crystal  case  method  remark  result
initially bare GaN(10-10) after substitution of 1.0 N per nm², each by 3 Br  reaction N(surface) + 3 HBr(g) → 3 Br(surface) + NH3(g), 0.99 nm^2 surface supercell  r2SCAN+rVV10  not checked against measurements  mean differential reaction energy over the range from zero to this coverage -4.77 eV
Ge(111), with one Cl on each top Ge atom, after adsorbing 9.6 Cl per nm²  reaction 1/2 Cl2(g) → Cl(surface), 1.25 nm² cell  RPBE//r2SCAN+rVV10  r2SCAN+rVV10 missed its lab check on metals; a rebuilt layer, which a real surface needn't reach  mean differential reaction energy over the range from zero to this coverage -0.94 eV; avg. reaction energy, initial coverage 6.4 nm⁻², final coverage as stated -0.98 eV